r2SCAN run on rhombohedral LaCeN2 in #166 (remark: the magnetic order is undecided) finished: net magnetic moment μ = 0.00 Bohr magnetons per atom
r2SCAN run on orthorhombic SrPtIn4 in #63 finished: net magnetic moment μ = 0.00 Bohr magnetons per atom